compound  symmetry  case  functional  remark  result
Pd<sub>4</sub>Ag<sub>3</sub>  No. 71  -  r2SCAN meta-GGA  -  ρ 11.20 g/cm³; E<sub>hull</sub> (compound itself excluded from the hull) 12 meV/atom; E<sub>coh</sub> 3.62 eV per atom; DOS at the Fermi level 0.52 per eV per atom
cubic GeTe  Fm-3m  -  r2SCAN+rVV10  with spin-orbit coupling  E<sub>hull</sub> (compound itself excluded from the hull) 53 meV/atom
V<sub>2</sub>RhC  No. 194  -  r2SCAN meta-GGA  -  bulk modulus K 259 GPa
Sn5Te6  R-3m  -  vdW-DF-cx  -  formation energy from the elements -0.25 eV per atom
Zn<sub>2</sub>Ga<sub>2</sub>O<sub>5</sub>  No. 160  (11-20) surface plane  band alignment (HSE06, as a correction to r2SCAN)  -  HSE06 conduction band offset relative to cubic SiC 0.31 eV; HSE06 hole injection barrier from cubic SiC 0.44 eV; lower of the HSE06 electron and hole injection barriers from cubic SiC at the lowest-energy surface 0.31 eV
Cd<sub>3</sub>Se<sub>2</sub>S  No. 9  -  r2SCAN+rVV10  -  bulk modulus K 57 GPa
B1 Co3 Cu1 Lu1  P6/mmm, hexagonal  -  r2SCAN meta-GGA  -  formation energy from the elements -0.23 eV per atom
Ca2Au6Ge3  P-62m  (31-40) surface  r2SCAN meta-GGA  perhaps lowered by a distortion  surface energy σ 0.78 J m-2
Cd<sub>3</sub>(AsO<sub>4</sub>)<sub>2</sub>  No. 14  (010) surface plane  r2SCAN+rVV10  -  surface energy σ 0.75 J m-2
beta-Ca<sub>2</sub>SiO<sub>4</sub>  -  (001) surface plane  r2SCAN meta-GGA  -  surface energy σ 0.98 J m-2
BaHgHf7O16  R3  (2-1-13) surface  r2SCAN meta-GGA  -  surface energy σ 0.95 J m-2
AlTi<sub>2</sub>O<sub>5</sub>  No. 63  -  r2SCANh  -  mean atomic volume 10.8 Å³/atom